DFT (PBEsol) gives monoclinic ordered MgS0.25Se0.25Te0.5 (Cm) a ΔHf of -1.03 eV atom⁻¹.

rev-vdW-DF2 predicts that monoclinic PbGeO2 (Cm) (under 8 GPa pressure) has a maximum first-shell bond length around germanium of 1.976 Å and a volume change of -15.48 %.

DFT (PBE) gives trigonal Mn2NiO3 (P-3m1) (uniaxially strained by -0.8% along [0001]) (remark: doubtful: the cells may differ in a second way, such as a distortion that only some of them made, so their differences needn't come from the stated change) a total magnetic moment per atom of 1.76 μB/atom.

PET-MAD-S 1.6 (machine-learned potential) predicts that monoclinic In2GaAl3P6 (Cm) (remark: without LO-TO splitting) has a highest phonon wavenumber at q = 0 (without LO–TO splitting) of 429 cm-1.

r2SCAN meta-GGA gives tetragonal LaNi2BiSi (I4mm) (at the lattice parameters of LaNi2SnSi) a density of states N(E) averaged over approximately EF ± 0.2 eV of 0.503 states/eV per atom.

PET-OMat-S (machine-learned potential) predicts that KCdSb (P4/nmm) (+3% biaxial strain in the (001) plane) (remark: without LO-TO splitting) has a highest phonon wavenumber at q = 0 (without LO–TO splitting) of 126 cm-1.

PBE0@PBE predicts that orthorhombic SnGe2O6 (C222) has a calculated minimum vertical band gap of 5.175 eV.

r2SCAN meta-GGA gives rhombohedral Zr3Si3N8 (R3) (+2.4% (0001) biaxial strain) a calculated minimum vertical band gap of 2.843 eV.

DFT (PBE) predicts that monoclinic Na2IrO3 (C2/m) (-4.5% (001) biaxial strain) has a volume of 11.1 Å3/atom.

DFT (PBE) gives rhombohedral BiFeO3 (-4.5% (0001) biaxial strain) (remark: not the ground state) a density of states N(E) averaged over approximately EF ± 0.2 eV of 0.573 states/eV per atom, a spin polarization ratio near the Fermi energy of -62.57 %, a maximum site-projected spin moment of 2.873 μ_B and an average in-plane stress (tensile positive) of -11.22 GPa. When unstrained BiFeO3 (perovskite, R3c) is measured, the ordered moment is 3.7 μB (for Fe, neutron diffraction).

MACE-MPA-0 (machine-learned potential) gives hexagonal Li6CS (P-6m2) a volume of 12.1 Å3/atom.

DFT (PBE) gives CsLi6BiO6 (R-3m) (remark: without LO-TO splitting) a highest phonon wavenumber at q = 0 (without LO–TO splitting) of 528 cm-1.

PBE0@PBE gives monoclinic InGaO3 (Cm) (uniaxially strained by +3% along [001]) a calculated minimum vertical band gap of 3.463 eV. As measured, unstrained InGaO3 (β-Ga2O3 type, C2/m) has a band gap of 3.3 eV (approximate).

GFN1-xTB (tight binding) predicts that hexagonal ordered In0.75Ga0.25N (P6_3mc) has a relative total energy (Pm phase taken as zero) of -13.64 meV/atom.

PET-OMat-S (machine-learned potential) gives trigonal HgSiNP (P3m1) (uniaxially strained by +0.75% along [11-20]) a volume of 17.8 Å3/atom.

DFT (PBEsol) predicts that AgAsO2 (C2) (+1.5% uniaxial strain along [001]) has a calculated minimum vertical band gap of 2.416 eV.